Simulation summary

## Si2N2O [Cmc21], Ti on Si's site, net spin 0 μB at charge 0 and 1 μB at charge -1
HISS results
remark: such values missed their lab check
relaxation energy (charge 0, from the geometry of charge -1): 1.06 eV
Huang Rhys factor (charge 0, from the geometry of charge -1): 18
effective phonon energy (charge 0, along the 0/-1 configuration coordinate): 50 meV
relaxation energy (charge -1, from the geometry of charge 0): 1.05 eV
Huang Rhys factor (charge -1, from the geometry of charge 0): 19
effective phonon energy (charge -1, along the 0/-1 configuration coordinate): 48 meV

## amorphous indium gallium zinc oxide with an atomic ratio of In:Ga:Zn = 2:1:3, Zn atom (bonded to 4 O; 3.60 Å from the defect) at an O vacancy (charge +2; the missing O was bonded to 3 In and 1 Zn; nearest metals In at 2.2 Å, Zn at 2.4 Å, In at 2.4 Å, In at 2.5 Å and Zn at 2.8 Å)
LAK on r2SCAN geometries results
remark: such values missed their lab check; a learned potential made the glass
quadrupole coupling C_Q of ⁶⁷Zn: -16.1 MHz

## cubic Y2O3 [Ia-3], Si on Y's site next to a vacancy of O, charge +2, spin 1/2, on the Y site with 6 O at a mean 2.28 Å, about C1 symmetry, nucleus: O with 4 Y at 2.19 to 2.34 Å, 2.19 Å from the atom with the most spin
DFT-HSE06 results
remark: the sign means little, as η is near 1
quadrupole coupling eQVzz/h of ¹⁷O: -0.77 MHz
field-gradient asymmetry η: 0.92

## Mo<sub>3</sub>Si [Pm-3n], Br at a vacancy trap on the Mo sublattice, relative to the vacancy-free host, Br adjacent to 6 Mo and 3 Si, HBr as Br source and H<sub>2</sub> as by-product, pure Mo as reservoir for the removed Mo
RPBE on rescaled r2SCAN geometries results
remark: not checked against measurements
solution energy (without zero-point energy): 5.48 eV
solution energy (with zero-point energy from r2SCAN): 5.49 eV

## amorphous indium gallium zinc oxide with an atomic ratio of In:Ga:Zn = 1:3:2, Ga atom (bonded to 4 O; 3.47 Å from the defect) at interstitial H (charge +1; as a hydroxyl; nearest metals Ga at 2.5 Å, Ga at 2.5 Å, Ga at 3.3 Å, Zn at 3.4 Å and Ga at 3.5 Å)
DFT-r2SCAN results
remark: not checked against measurements; a learned potential made the glass; without the cell's charged background, about 0.2 eV higher per unit of positive charge; with the core hole its sign may differ
initial-state Ga 1s binding-energy shift (relative to its element's mean in the defect-free film): 0.42 eV
initial-state Ga 1s binding-energy shift (relative to the same atom without the defect): 0.00 eV

## reaction Si3H8* → SiH3SiH2* + SiH3* on Ru/Si-terminated CsCl-type RuSi(110) precovered with 7.2 Cl per nm², surface cell area 0.97 nm²
r2SCAN+rVV10//rev-vdW-DF2 results
remark: the same calculation in rev-vdW-DF2 missed its lab check on clean surfaces' barriers; the surface itself rearranges; the layer rearranges into a higher form than its reference, and a lower one may exist; any barrier to entering the layer is left out; only an estimate, as no saddle converged
energy of the transition state relative to the gas-phase reactant: -1.55 eV

## Ta4N5 [I4/m], Nb on Ta's site
DFT-r2SCAN results
Bader charge of Nb: 1.85 e
magnetic moment of Nb: 0 μB
relaxation volume: 0.6 Å³
shortest Nb-N distance: 2.10 Å

## 5-atom Sn cluster on a free-standing MoS<sub>2</sub> monolayer with 1/16 of the top-layer S atoms removed, putative global minimum, unreacted with the surface
DFT-PBEsol results
remark: the same calculation in r2SCAN+rVV10 missed its lab check; the program warned about an electronic state
binding energy per atom against free atoms (positive if bound): 3.27 eV

## monoclinic HfO<sub>2</sub>, S<sub>O</sub>–Ti<sub>Hf</sub> center, charge 0, on the O site with 4 Hf at 2.14 to 2.25 Å, atom: Hf with 6 O at 2.02 to 2.26 Å and 1 S at 2.48 Å, 2.5 Å from the defect
r2SCAN ΔSCF results
remark: such values missed their lab check, which had only other elements; the frozen core may make Hf's shifts 10 to 20% too large
core-level Hf 4f binding-energy shift (relative to the perfect crystal): -0.38 eV
initial-state part of the Hf 4f shift (relative to the perfect crystal): -0.25 eV
final-state (screening) part of the Hf 4f shift (relative to the perfect crystal): -0.13 eV

## Rh-substituted TaSi<sub>2</sub>(10-12) (Si-terminated, one Si → Rh, site depth 4.2 Å)
BEEF-vdW on rescaled rev-vdW-DF2 geometries results
remark: the same calculation in rev-vdW-DF2 missed its lab check on pure metals
substitution energy (Rh taken from solid Rh, Si returned to solid Si): 1.17 eV

## amorphous indium gallium zinc oxide with an atomic ratio of In:Ga:Zn = 5:1:3, In atom (bonded to 5 O; 2.07 Å from the defect) at an O vacancy with one H 3.7 Å away (charge +1; as H on metal; the missing O was bonded to 3 In and 1 Zn; the metals nearest to the vacant site are Zn at 1.6 Å, In at 2.1 Å, In at 2.6 Å, Zn at 3.0 Å and In at 3.0 Å)
DFT-r2SCAN results
remark: such values missed their lab check, which had only other elements; a learned potential made the glass; the sign means little, as η is near 1
quadrupole coupling C_Q of ¹¹⁵In: 183 MHz
field-gradient asymmetry η: 0.98

## MgZnO<sub>2</sub> (Pmc2₁) with 6.25% Mo substitution for Zn (1.3×10²¹ cm⁻³), ordered alloy, periodic array of neutral dopants, at the undoped r2SCAN lattice, site symmetry 1, no spin-orbit coupling
DFT-r2SCAN results
remark: not checked against measurements; another form is close in energy, and other methods may prefer it; dopant states pin the Fermi level, so the carrier count is an estimate
shift on doping of the lowest level into which the conduction band edge splits (majority spin): -0.350 eV
spectral weight of the lowest level into which the conduction band edge splits (majority spin): 63 %
shift on doping of the second-lowest level into which the conduction band edge splits (majority spin): 0.588 eV
spectral weight of the second-lowest level into which the conduction band edge splits (majority spin): 29 %

## Pb-doped Si (Fd-3m, 3.9×10²⁰ cm⁻³, 0.781 at.% substitutional Pb), periodically repeated neutral dopants, lattice constants fixed at the undoped r2SCAN values
DFT-r2SCAN results
remark: not checked against measurements
calculated change in the band gap from the dopants' lattice strain alone: 0.010 eV

## Ge(111), with one H on each top Ge atom, etch step (*Ge)3Ge(OCH3) + HCl(g) → (*Ge)2GeCl(OCH3) + *GeH (HCl breaking the Ge-Ge back bond), 1.25 nm² cell
r2SCAN+rVV10 results
length of the new Ge-Cl bond in the product: 2.21 Å
length of the new Ge-H bond in the product: 1.54 Å

## hydroxylated wurtzite ZnO(0001) (5.6 bridging OH/nm²), C atom (in C2H5OZn; bonded to 2 H, O and C) of the adsorbed product of the step O-ZnEt* + N2O → O-Zn(OEt)* + N2 (earlier: ZnEt2 binds at O-H and loses Et as C2H6), θ = 0.92 nm⁻²
r2SCAN ΔSCF on r2SCAN+rVV10 geometries results
remark: its lab check passed, but had no case like this; the slab has an unscreened polarization field; the slab's own field lowers the top's lines by roughly 0.2 eV against the substrate's; the product may have lower forms
core-level C 1s binding energy (from the vacuum level of the adsorbate-free surface, calibrated to one measured line): 289.27 eV

## Pd substituting for Ta in amorphous TaC, average over sites
DFT-r2SCAN results
remark: a learned potential made the glass
Bader charge of Pd: -0.11 e
Bader volume of Pd: 16.8 Å³
magnetic moment of Pd: 0 μB
distance from Pd to its nearest atom: 2.13 Å